Calculated properties

Calculations on a Zn atom (with a share of the trapped electrons; neighbours O at 1.95, 1.97 and 2.10 Å; nearest metal Zn at 2.37 Å; 2.16 Å from the defect) at interstitial H (charge -1; as a hydroxyl; nearest metals Zn at 2.0 Å, Zn at 2.2 Å, Zn at 2.6 Å, In at 2.6 Å and Zn at 2.7 Å) in amorphous In-Zn-O with In:Zn = 1:3 with LAK ΔSCF on r²SCAN geometries (remark: not checked against measurements; a learned potential made the glass; it may ionize in a larger cell; metals trap two of the electrons, and in HSE06 such forms are almost never as stable as charge +1; without the cell's charged background, about 0.2 eV higher per unit of positive charge) yield a core-level Zn 2p binding-energy shift (relative to its element's mean in the defect-free film) of -0.75 eV. Calculations on a Zn atom (bonded to 4 O; to 5 O without the defect; 2.23 Å from the defect) at an O vacancy (charge 0; the missing O was bonded to 2 In, 1 Ga and 1 Zn; nearest metals Ga at 1.5 Å, Zn at 2.2 Å, In at 2.3 Å, In at 2.8 Å and Ga at 3.3 Å) in InGaZnO4 (amorphous, quench rate = 270 K/ps) with LAK on r²SCAN geometries (remark: such values missed their lab check; a learned potential made the glass) yield a quadrupole coupling C_Q of ⁶⁷Zn of 28.7 MHz. With r2SCAN, we obtain for the F dopant at the O site of amorphous Ga-Zn-O with cation ratio Ga:Zn = 1:1 (charge -1, as a fluoride ion, with two electrons trapped near it, with F bonded to Ga at 1.90 Å, Zn at 2.01 Å) (remark: a learned potential made the glass) a highest harmonic wavenumber of the defect's atoms, with the host held of 456 cm-1 and a Bader charge of that F of -0.80 e. Calculations on molybdenum interstitial in amorphous Si2N2O (total cell charge +1, mean over cells of the lowest-energy site) with r2SCAN (remark: a learned potential made the glass; the guest binds to a flaw of the glass in some cells) yield a Bader charge of Mo of 1.44 e and a net spin moment of 2.3 μB. Calculations on a free-standing ZrO2 slab (parent phase: monoclinic P21/c, orientation: (-101), cation layers: 8) (1 H2O adsorbed on each surface per 35 Å² cell) with r²SCAN+rVV10 (remark: not checked against measurements) yield a mean bond length in cation layer 1 (counted from the surface, mean of both faces) of 2.101 Å, a mean bond length in cation layer 2 (counted from the surface, mean of both faces) of 2.143 Å, a mean bond length in cation layer 3 (counted from the surface, mean of both faces) of 2.144 Å and a mean bond length in cation layer 4 (counted from the surface, mean of both faces) of 2.143 Å. Calculations on anatase TiO2 with 2 La for Ti and 2 F for O in 8 formula units (lowest arrangement found, stress-free, space group P-1, the ideal anatase cell's axes a ≤ b, single domain at 0 K and fixed strain) with r²SCAN+rVV10 with PBEsol's Born charges and ε∞ (remark: this method missed its lab check; the anatase cell is partly reconstructed) yield a mean static permittivity of 57.3, a static permittivity along a of 55.6, a static permittivity along b of 59.0 and a static permittivity along c of 57.4. With PBE0-D3(BJ) on r²SCAN+rVV10 geometries, we obtain for the reaction Si-O + NH3 → Si-NH2 + H-O of one molecule with one Si-O bond in PSG with a cation fraction P/(P + Si) of 1/9 (model Si32P4O74) (at a typical Si–O–Si linkage of 161°, breaking bond 1.6 Å, target Si bonded to 4 O, leaving O to 2 Si) (remark: the glass is a bond-switching model) a calculated gap of the cell at Γ (before the molecule comes) of 7.93 eV and a calculated gap of the cell at Γ (with the molecule beside it, before it reacts) of 6.26 eV. Calculations on wurtzite AlN with Zn on 8.33% of the cation sites and Zr on 8.33% of the cation sites (stress-free, one quasi-random Al40Zn4Zr4N48 cell, single domain) with r²SCAN+rVV10 (remark: not checked against measurements) yield an elastic constant C11 of 358 GPa, an elastic constant C12 of 144 GPa, an elastic constant C13 of 116 GPa, an elastic constant C33 of 323 GPa and an elastic constant C44 of 105 GPa. Calculations on the Si-terminated TaSi2(10-12) surface with one Si atom at 4.2 Å depth replaced by Ge with rev-vdW-DF2 yield a height of Ge above the clean surface's top atoms of -4.14 Å, a displacement of Ge from the lattice site of 0.03 Å, a distance from Ge to the nearest Si of 2.60 Å, a distance from Ge to the nearest Ta of 2.61 Å, a Bader charge of Ge of -0.47 e and a largest displacement of a host atom of 0.04 Å. With r²SCAN-D4/SMD//B3LYP-D4, we obtain for Si–N bond rupture upon HF attack on the silicon nitride model compound Si(NH2)2F-NHSiH3 in aqueous media (associative pathway, 4 additional explicit waters, etchant concentration 1 mol/L) (remark: this method missed its lab check) a Gibbs energy of the third intermediate relative to the separated reactants (adduct, 25 °C) of -82.7 kJ/mol, a Gibbs energy of the fourth intermediate relative to the separated reactants (adduct, 25 °C) of -51.8 kJ/mol, a Gibbs energy of the fifth intermediate relative to the separated reactants (adduct, 25 °C) of -54.6 kJ/mol, a Gibbs energy of the sixth transition state relative to the separated reactants (Si-N breaks, 25 °C) of -45.0 kJ/mol and a Gibbs energy of the product complex relative to the separated reactants (25 °C) of -81.2 kJ/mol. With r2SCAN, we obtain for the Σ11 (110)/(-7 -7 12)[1-10] asymmetric tilt grain boundary in bcc Mo (remark: this method missed its lab check) a grain boundary energy of 2.132 J/m² and an excess volume per area of 0.25 Å. With DD-RSH-CAM, we obtain for interstitial Cr (Cr_i) in triclinic ordered GeSe0.75S0.25 (space group P-1) (chemically ordered alloy) (remark: a lower state may be missing; less sure for a partly filled d or f shell; a less sure level; this method missed its lab check) a transition level above valence band (+2/0) of 0.95 eV and a transition level below conduction band (+2/0) of 0.46 eV.